Compound  Symmetry  System  Theory  Result
HfSSe  P3m1  sheet, 2 layers  DFT-LDA  E_vac − E_CBM 5.3 eV
ordered TlSe0.25S0.75  Fmm2  -  rev-vdW-DF2  formation enthalpy -0.3 eV/atom
bixbyite La2O3  -  neutral La vacancy (V(La)) (site 2 of 2), 40-atom supercell  DFT (PBEsol)  total spin moment m_s of the cell 3 μ_B; largest atomic spin magnetic moment 0.174 μ_B
SnHfS3  Pnma  (010) surface, 7.4 Å film  DFT (PBEsol)  ionisation energy 5.9 eV